DFT results

* Pt in Fm-3m, Cu migration by the vacancy mechanism, path: the lowest for long-range travel, on Pt's site, paired with a vacancy of Pt: PBEsol (remark: a rival form or path lies close; this method missed its lab check) migration energy E$_{m}$ at ΔV/V$_{0}$ = -1.5% (hydrostatic) 1.409 eV, migration energy E$_{m}$ at ΔV/V$_{0}$ = +1.5% (hydrostatic) 1.300 eV, lowest migration barrier over all orientations under -2% biaxial strain in the (111) plane 1.338 eV, lowest migration barrier over all orientations under +2% biaxial strain in the (111) plane 1.230 eV, migration energy at -1% strain under uniaxial stress along [100], most favorable orientation 1.317 eV, migration energy at +1% strain under uniaxial stress along [100], most favorable orientation 1.261 eV
* gaseous PEt, name: ethylphosphorus: ωB97M-V//ωB97X-D3(BJ) P(3p) character of the attached electron's orbital at the anion's equilibrium geometry 92 %, root-mean-square orbital radius r$_{rms}$ of the excess electron (relaxed anion) 1.9 Å
* NbO$_{2}$⁻ + F dissociation channel of isolated NbO$_{2}$F⁻: ωB97M-V//ωB97X-D3(BJ) (remark: not checked against measurements; spin-contaminated) E$_{diss}$ at 0 K 6.69 eV
* V_Si point defect in a suspended MoSi$_{2}$N$_{4}$ monolayer: dielectric-dependent range-separated hybrid r2SCAN (remark: an unsure charge correction; such values missed their lab check) (−/2−) CTL above the VBM 1.54 eV, (−/2−) CTL below the CBM 1.31 eV, charge-state transition energy E(-1/-2) on the absolute vacuum scale -4.49 eV
* pristine GaN(10$\bar{1}$0), surface Ga atom (bonded to 4 N, and to Hf of the adsorbate; 1.2 Å below the adsorbate-free surface's top heavy atom) beside the adsorbed product of the step HfCl4 → HfCl3* + Cl*, coverage 1.01 × 10¹⁴ cm⁻²: r2SCAN ΔSCF on r2SCAN+rVV10 geometries (remark: its lab check passed, but had no case like this; its calibration, in a metal, may not carry over; the product may have lower forms) Ga 2p3/2 core-electron binding energy (CEBE) from the adsorbate-free substrate's vacuum level on a scale anchored to one measured line 1122.08 eV
* β-Ga2O3 (C2/m) with Nb on 4.17% of the Ga sites (1.6×10²¹ cm⁻³), periodic array of neutral dopants, site beside 6 O, at the undoped r2SCAN lattice, site symmetry m, no spin-orbit coupling: LAK on r2SCAN geometries (remark: not checked against measurements; dopant states pin the Fermi level, so the carrier count is an estimate) shift of the valence band maximum on doping, referenced to the host atomic cores -0.046 eV, spectral weight P$_{Km}$(k) of the valence band edge state 98 %, Nb share of the VB edge 0.1 %, spin splitting at the top of the valence band (E$_{minority}$ − E$_{majority}$) 0.007 eV, shift of the conduction band minimum on doping, referenced to the host atomic cores 0.142 eV, remaining spectral weight at the bottom of the conduction band 66 %
* monoclinic zirconium dioxide in P2$_{1}$/c, No. 14, $\mathrm{H_{i}}$, total spin moment of 1 μB in the 0 charge state and 0 μB in the -1 charge state, with a metastable structure in the 0 charge state: DD-r2SCAN (remark: one charge is never the lowest (negative U); such values missed their lab check) photon energy of vertical emission on electron capture at charge 0, if radiative 1.02 eV, vertical excitation energy from the defect level to the CBM, initial charge state -1 4.68 eV
* amorphous SiO2 with 4.1 OH per nm², reaction O-H* + Si(nPr)Cl3 → O-Si(nPr)Cl2* + HCl (first ligand exchange), 1.45 nm² cell: ωB97M-V//r2SCAN+rVV10 (remark: not checked against measurements; one patch of a glass that a learned potential made) energy of adsorption before reaction, with negative values for bound states -0.88 eV, energy of the separated products relative to the separated reactants -0.43 eV, reaction energy at the most stable site found, from separated reactants to separated products -0.76 eV, reaction energy from separated reactants to adsorbed products, before desorption -0.70 eV, ΔE$_{des}$ of the gaseous product 0.27 eV
* monoclinic hafnia in P2$_{1}$/c, No. 14, $\mathrm{Ru_{Hf}}$, total magnetization (μB): 2 for q = 0, 1 for q = -1: HSE06 (remark: the host also self-traps holes; from an extrapolated curve; such barriers missed their lab check, and real ones can be far lower) classical h⁺ capture barrier (CCD curve crossing, q$_{initial}$ = -1) 1.24 eV
* a free-standing (101) film of 8 cation layers cut from polar orthorhombic (Pca21) Hf0.5Zr0.5O2, polar axis c, Hf and Zr in alternate planes, with 1 × (O replaced by 2 F) on each face per 37 Å² cell: HSE06 on r2SCAN+rVV10 geometries (remark: not checked against measurements; includes the effect of the field from its faces' net charge; it may have no barrier to the lower form; only metastable) slab excess energy over the bulk crystal and isolated HF and H$_{2}$O at 0 K, divided by the combined area of both faces 0.418 J/m^2, E$_{rel}$ w.r.t. bulk monoclinic P21/c, HF(g) and H$_{2}$O(g) at 0 K 186.6 meV per cation, ΔE$_{rxn}$ per O exchanged for 2 F (clean-slab reference, HF consumed, H$_{2}$O formed, negative if favored) -3.164 eV
* gas-phase silylation Ir(MeCp)(chd) + SiH4 → Ir(SiH3)(chd) + MeCpH, MeCpH: 1-methylcyclopentadiene, chd: 1,3-cyclohexadiene: transition-state theory with Eckart tunneling on r2SCAN-D4//ωB97X-D3(BJ) (remark: not checked against measurements; in ωB97M-V at 300 °C it's limited by the products' separation, so only an upper bound; part of the path wasn't followed, so the barrier may be higher) log10 rate constant (cm3 molecule-1 s-1, 100 °C, high-P limit) -33.5, log10 rate constant (cm3 molecule-1 s-1, 200 °C, high-P limit) -27.7, log10 rate constant (cm3 molecule-1 s-1, 300 °C, high-P limit) -24.0, log10 rate constant (cm3 molecule-1 s-1, 400 °C, high-P limit) -21.4
* gaseous bis(ethylcyclopentadienyl)ruthenium (Ru(EtCp)2), C atom (bonded to H, 2 C and Ru; the higher in binding energy of 2 such; one of 4 alike), isolated molecular species: HSE06 ΔSCF on r2SCAN+rVV10 geometries (remark: its lab check passed, but lacked some of these elements) C 1s core ionization energy (vacuum-level reference, calibrated using one measured peak) 289.95 eV, C 1s chemical shift referenced to the carbon atom bonded to 4 H in the free CH$_{4}$ molecule -0.89 eV
* amorphous 2:1:1 indium-gallium-zinc oxide, O atom (neighbours Zn at 1.99 Å (which has 4 O), In at 2.06 Å (5 O), In at 2.18 Å (6 O); 2.84 Å from the defect) at an O vacancy holding one H (charge -1; as H on metal; the missing O was bonded to 2 In and 2 Zn; nearest metals Zn at 1.5 Å, In at 2.1 Å, In at 2.2 Å, Zn at 2.4 Å and In at 3.4 Å): LAK ΔSCF on r2SCAN geometries (remark: not checked against measurements; a learned potential made the glass; it may ionize in a larger cell; metals trap two of the electrons, and in HSE06 such forms are almost never as stable as charge +1; without the cell's charged background, about 0.2 eV higher per unit of positive charge) O 1s core-level binding energy shift relative to the O average in the defect-free film -0.89 eV
* c-silicon, $\mathrm{Ge_{Si}}$-$\mathrm{Zn_{Si}}$ pair, charge -1, spin 1/2, about Cs symmetry, nucleus: Ge with 3 Si at 2.38 to 2.39 Å and 1 Zn at 2.55 Å, part of the defect and with the most spin: PBEsol on HSE06 geometries (remark: sensitive to the k-mesh; the isotropic part lacks core polarization) ⁷³Ge Fermi contact hyperfine interaction -40.2 MHz, ⁷³Ge dipolar hyperfine constant T (A∥ = a$_{iso}$ + 2T) -12.0 MHz
* aqueous conversion of [Fe(NH3)6]²⁺ (octahedral, quintet) to [Fe(NH3)6]²⁺ (octahedral, singlet): PBE0-D3(BJ)/SMD//B3LYP-D4 with no outer waters (remark: not checked against measurements) ΔG° at 25 °C 84.1 kJ/mol
* gaseous B(OMe)2, name: dimethoxoboron: binary-encounter-Bethe (BEB) theory on Hartree-Fock orbitals with an ωB97M-V threshold (remark: not checked against measurements) total electron-impact ionization cross section at 8 eV 0.0272 Å², total electron-impact ionization cross section at 10 eV 0.262 Å², total electron-impact ionization cross section at 12 eV 0.475 Å², total electron-impact ionization cross section at 15 eV 1.09 Å², total electron-impact ionization cross section at 20 eV 2.81 Å², total electron-impact ionization cross section at 30 eV 6.01 Å²
* cadmium–platinum neutral-atom pair in isolation, energies in the center-of-mass system, classical scattering by the repulsive branch of the lowest state identified: scalar-relativistic PBE0 (remark: not checked against measurements) MTCS at 100 eV 5.57 Å², MTCS at 300 eV 3.65 Å², MTCS at 1000 eV 2.11 Å², MTCS at 3000 eV 1.19 Å²
* loss of one H atom from adsorbed CHNH to the Mo(321) surface, leaving CNH* and H*: optB88-vdW//rev-vdW-DF2 (remark: not checked against measurements) reaction energy for separately adsorbed reactants and products -0.41 eV
* gas-phase reaction RuCp2 + C6H5OH → Ru(OC6H5)Cp + CpH, second reactant: a molecular model of a phenolic hydroxyl; surface modeled: an oxidised carbon mask, or a resist: transition-state theory with Eckart tunneling on ωB97M-V//ωB97X-D3(BJ) (remark: not checked against measurements) base-10 logarithm of the high-pressure-limit probability of reaction per collision at 100 °C -31.6, base-10 logarithm of the high-pressure-limit probability of reaction per collision at 200 °C -26.0, base-10 logarithm of the high-pressure-limit probability of reaction per collision at 300 °C -22.4, base-10 logarithm of the high-pressure-limit probability of reaction per collision at 400 °C -19.8
* amorphous In-Zn mixed oxide with a molar In-to-Zn ratio of 1:2, O vacancy (charge +1; the missing O was bonded to 1 In and 2 Zn; nearest metals Zn at 1.9 Å, In at 2.0 Å, Zn at 2.9 Å, Zn at 3.3 Å and Zn at 3.4 Å): HSE06 (remark: not checked against measurements; a learned potential made the glass; it may ionize in a larger cell) energy relative to the average of the states with one more and one fewer electron (positive means this form is never stable) 0.67 eV
* gas-phase reaction ZnMe2(C2H4) → ZnMe2 + C2H4: PBE0-D3(BJ) (remark: not checked against measurements; a ligand is only loosely held) BDE_298 8.2 kJ/mol, ΔS of reaction at T = 298 K and p = 1 bar 94 J/(mol K)
* aqueous cleavage of the Si-C bond of Si(OH)3-C≡CH (a cluster model of a low-k film, as made or after a plasma) by OH⁻, with 3 extra explicit water molecules and 1 M etchant, via an associative route: B3LYP-D4/C-PCM (remark: this method missed its lab check) Gibbs free energy at 25 °C of the upper point relative to the lower point (points taken from the ωB97M-V barrier) 74.8 kJ/mol
* clean Cu(100), full inhibitor layer of (dimethylamino)trimethylsilane (bound by SiMe3(NMe2) → SiC5H14N* + ½ H2), 1.01 nm² surface unit cell, packing density 2.0 molecules/nm²: rev-vdW-DF2//r2SCAN+rVV10 (remark: r2SCAN+rVV10 missed its lab check on layers' densities and losses; the full layer is unfavourable at 200 °C and 100 Pa) mean ΔE$_{r}$ per molecule -0.07 eV, ΔE$_{rxn}$ for re-adsorbing the most weakly bound molecule 0.01 eV
* zirconium–platinum neutral-atom pair in isolation, energies in the center-of-mass system, classical scattering by the repulsive branch of the lowest state identified: scalar-relativistic ωB97M-V (remark: not checked against measurements) MTCS at 100 eV 4.92 Å², MTCS at 300 eV 3.32 Å², MTCS at 1000 eV 1.96 Å², MTCS at 3000 eV 1.09 Å²